Simulation summary

Q: What does GFN1-xTB (tight binding) give for Ga$_{3}$Al$_{3}$As$_{5}$Sb [P3m1] (biaxially strained by +2% in the (0001) plane) (remark: without LO-TO splitting)?
A: The highest optical phonon frequency at Γ is 343 cm⁻¹.

Q: What does PBE give for Ruddlesden-Popper Sr$_{3}$Mo$_{2}$O$_{7}$ [I4/mmm] (biaxially strained by -2% in the (001) plane)?
A: The mean atomic volume is 13.4 Å3/atom.